| Crystal | measured | Theory | Remark | Result |
|---|---|---|---|---|
| Au(111)/Ca-terminated CaTiO3(010) | - | r2SCAN+rVV10 with HSE06 band edges | - | n-SBH 2.01 eV |
| HfSi2 on Si(110) | HfSi2 on Si: Schottky barrier for electrons 0.53 eV (n-type, highest reported value) | r2SCAN with HSE06 band edges | - | n-SBH 0.486 eV; p-SBH 0.633 eV |
| YH2(111) [Fm-3m]/GaN(110) [F-43m] contact, coincidence cell 2 | - | r2SCAN+rVV10 with HSE06 band edges | this method failed a lab check: a barrier's change between two metals on one substrate | n-SBH 0.699 eV; p-SBH 2.30 eV |
| Zn(0001) [P6_3/mmc]/BN(0001) [P6_3/mmc] contact, coincidence cell 2 | - | r2SCAN+rVV10 with HSE06 band edges | this method failed a lab check: a barrier's change between two metals on one substrate | n-SBH 2.53 eV; p-SBH 2.98 eV |
| Li on Ga2AsP(110) | - | r2SCAN with HSE06 band edges | this method failed a lab check: a barrier's change between two contacts on one III–V crystal; this method failed a lab check: a barrier's change between two nitrides or other such compounds on Si or Ge | n-SBH 0.258 eV; p-SBH 1.55 eV |
| Rh(111) on LaOBr(001) (matlockite structure) | - | r2SCAN+rVV10 with HSE06 band edges | - | n-SBH 1.71 eV |
| NiGe(001) [Pnma]/CaWO4(001) [I4_1/a] contact | - | r2SCAN+rVV10 with HSE06 band edges | this method failed a lab check: a barrier's change between two metals on one substrate | n-SBH 0.782 eV; p-SBH 4.80 eV |
| P-3m1 Sb2Te(0001) on P42/mnm FeGa3(111) | - | r2SCAN+rVV10 with HSE06 band edges | this method failed a lab check: a barrier's change between two metals on one substrate | n-SBH 0.294 eV; p-SBH 0.627 eV |
| Pd(110) [Fm-3m]/Sr2B2O5(001) [P2_1/c] contact | - | r2SCAN+rVV10 with HSE06 band edges | this method failed a lab check: a barrier's change between two metals on one substrate | n-SBH 2.84 eV; p-SBH 3.33 eV |
| W on GaP(110) | - | r2SCAN with HSE06 band edges | this method failed a lab check: a barrier's change between two contacts on one III–V crystal; this method failed a lab check: a barrier's change between two nitrides or other such compounds on Si or Ge | n-SBH 1.10 eV; p-SBH 1.14 eV |
| Er3Si5 on In2AsP(001) | - | r2SCAN with HSE06 band edges | this method failed a lab check: a barrier's change between two contacts on one III–V crystal; this method failed a lab check: a barrier's change between two nitrides or other such compounds on Si or Ge; 4f levels left out | n-SBH -0.147 eV; p-SBH 0.898 eV |
| Fm-3m HfN(100) on Fd-3m Gd2Ti2O7(100) | - | r2SCAN+rVV10 with HSE06 band edges | this method failed a lab check: a barrier's change between two metals on one substrate; 4f levels left out | n-SBH 0.419 eV; p-SBH 4.07 eV |
| Tc(0001) [P6_3/mmc]/InN(0001)A [P6_3mc] contact | - | r2SCAN+rVV10 with HSE06 band edges | this method failed a lab check: a barrier's change between two metals on one substrate | n-SBH -0.258 eV; p-SBH 0.942 eV |
| 1L-SnSe/Cd(10-10) | - | r2SCAN+rVV10 with HSE06 band edges | this method failed a lab check: a barrier's change between two contacts, against spectra | n-SBH 0.652 eV; p-SBH 0.894 eV |
| Fd-3m YNi2(110) on I4/mmm Ba2SnO4(001) | - | r2SCAN+rVV10 with HSE06 band edges | this method failed a lab check: a barrier's change between two metals on one substrate | n-SBH 0.204 eV; p-SBH 4.22 eV |
| Pt3Te4(0001) [R-3m]/SrSb2O6(10-11) [P-31m] contact | - | r2SCAN+rVV10 with HSE06 band edges | this method failed a lab check: a barrier's change between two metals on one substrate | n-SBH 1.46 eV; p-SBH 3.39 eV |
| I4/mmm In(101) on R-3m Ba3P2O8(0001) | - | r2SCAN+rVV10 with HSE06 band edges | this method failed a lab check: a barrier's change between two metals on one substrate | n-SBH 4.19 eV; p-SBH 2.86 eV |
| Ca on BP(110) | - | r2SCAN with HSE06 band edges | this method failed a lab check: a barrier's change between two contacts on one III–V crystal; this method failed a lab check: a barrier's change between two nitrides or other such compounds on Si or Ge | n-SBH 1.29 eV; p-SBH 0.653 eV |
| Sn(100) [I4_1/amd]/Au2O3(100) [Fdd2] contact | - | r2SCAN+rVV10 with HSE06 band edges | this method failed a lab check: a barrier's change between two metals on one substrate | n-SBH 0.737 eV; p-SBH 1.76 eV |
| TmTl(110) [Pm-3m]/SmSF(001) [P4/nmm] contact | - | r2SCAN+rVV10 with HSE06 band edges | this method failed a lab check: a barrier's change between two metals on one substrate; 4f levels left out | n-SBH -0.383 eV; p-SBH 2.42 eV |
| Pt(100) [Fm-3m]/CaI2(0001) [P-3m1] contact, coincidence cell 2 | - | r2SCAN+rVV10 with HSE06 band edges | this method failed a lab check: a barrier's change between two metals on one substrate | n-SBH 2.42 eV; p-SBH 1.86 eV |
| YAs on Ga2AsP(110) | - | r2SCAN with HSE06 band edges | this method failed a lab check: a barrier's change between two contacts on one III–V crystal; this method failed a lab check: a barrier's change between two nitrides or other such compounds on Si or Ge | n-SBH 1.17 eV; p-SBH 0.639 eV |
| HfN(100) [Fm-3m]/ScN(100) [Fm-3m] contact | - | r2SCAN+rVV10 with HSE06 band edges | this method failed a lab check: a barrier's change between two metals on one substrate | n-SBH -0.0937 eV; p-SBH 1.02 eV |
| K on CdSe(0001) | - | r2SCAN with HSE06 band edges | this method failed a lab check: a barrier's change between two contacts on one III–V crystal; this method failed a lab check: a barrier's change between two nitrides or other such compounds on Si or Ge | n-SBH 0.146 eV; p-SBH 1.27 eV |